## ordered W0.75Mo0.25O3 (space group I4mm)
vdW-DF3-opt2 results
computed E_gap: 0.38 eV

## CuAg3Au3In5 (space group P3m1)
HSE results
computed E_gap: 0.00 eV

## ordered GeSe0.25Te0.75 (space group Pmc21), -1.5% biaxial strain in the (001) plane
GW (G₀W₀@r²SCAN) results
computed E_gap: 0.20 eV

## Bi4As2Se3 (space group P-3m1), +0.75% uniaxial strain along [1-100]
GAM results
computed E_gap: 0.47 eV

## AgNCO (space group R3m)
WC results
computed E_gap: 1.76 eV

## SrPd5Ga2 (space group Immm)
HSE results
computed E_gap: 0.00 eV

## LaSiBi2 (space group P4/mmm)
HSE results
computed E_gap: 0.00 eV

## wurtzite AlAs (space group P63mc), -1% uniaxial strain along [0001]
GGA-PBEsol results
computed E_gap: 1.62 eV
lab value: unstrained AlAs (F-43m): band gap 2.17 eV (300 K)

## MgLaYAl (space group F-43m)
HSE results
computed E_gap: 0.00 eV

## BaAu2P4 (space group Fddd), at 6 GPa
CAM-B3LYP results
computed E_gap: 3.50 eV

## beta-acetonitrile (C2H3N), at 1 GPa
MN15-L results
computed E_gap: 7.10 eV

## ordered Sn0.5Si0.5O2 (space group Pmmm)
PBE0 results
computed E_gap: 4.32 eV

## GdAlH6 (space group R-3m)
HSEsol results
computed E_gap: 2.57 eV

## W4CuAgGa2 (space group Pm), +1.5% biaxial strain in the (001) plane
GGA-PBEsol results
computed E_gap: 0.00 eV

## U2Cu2In (space group P4/mbm)
HSE results
remark: not the ground state
computed E_gap: 0.00 eV

## Al3B3Sb4As2 (space group P3m1)
r²SCAN+SOC results
remark: doubtful: so small a gap may close between the k-points
computed E_gap: 0.02 eV

## hexagonal YSi2, +1% uniaxial strain along [0001]
LDA results
computed E_gap: 0.00 eV
lab value: unstrained YSi2 (phase not stated): band gap 0 eV (metallic, no gap)

## Na2ScBiSe2S2 (space group P2/m), +1.5% biaxial strain in the (001) plane
LC-ωPBE results
computed E_gap: 6.63 eV

## CuAgIrBr6 (space group R3), +2.4% biaxial strain in the (0001) plane, other dimensions held
r²SCAN+D3(BJ) results
computed E_gap: 0.00 eV

## TaTcIrIn (space group P42/mmc)
HSE results
computed E_gap: 0.00 eV

## Zn7HgSe7Te (space group P3m1)
HSE results
computed E_gap: 1.11 eV

## L11 PtCu, -1.5% uniaxial strain along [11-20]
HSE results
computed E_gap: 0.00 eV

## Cr3Co (space group Pm-3n), +1.6% uniaxial strain along [001]
HSEsol results
computed E_gap: 0.00 eV

## C9H3Cl2NO2S (space group C2/c)
HSE12 results
computed E_gap: 4.05 eV